First-principles data

rock salt hafnium nitride in Fm-3m was studied in GGA-PBEsol (remark: doubtful: it includes the strain energy of another functional's geometry), where its ΔEf equals -1.89 eV/atom. In the lab, it shows a formation enthalpy of -371 kJ/mol, or -1.92 eV/atom.

Within DFT-LDA, ordered Ge1.5Si1.5N4 in Imm2 (remark: doubtful: it includes the strain energy of another functional's geometry) is found to have a ΔEf of -0.98 eV/atom.

Within PET-OMat-S (machine-learned potential), NiCuAl2 in Imm2 is found to have a ΔEf of -0.32 eV/atom.

SnHf3O8 in P2 was studied in SevenNet-l3i5 (machine-learned potential), where its ΔEf equals -3.05 eV/atom.

CoNi4 in C2/m was studied in GGA-PBEsol, where its ΔEf equals 0.00 eV/atom.

Within GGA-PBE, niobium arsenide in I4_1md (remark: doubtful: it includes the strain energy of another functional's geometry) is found to have a ΔEf of -0.67 eV/atom.

GaF3 in R-3c was studied in GGA-PBEsol (remark: doubtful: it includes the strain energy of another functional's geometry), where its ΔEf equals -2.67 eV/atom. Experiment gives it a formation enthalpy of -1163 kJ/mol (hexagonal).

ordered Sn0.5Ge0.5S in Cm was studied in revPBE (remark: doubtful: it includes the strain energy of another functional's geometry), where its ΔEf equals -0.24 eV/atom.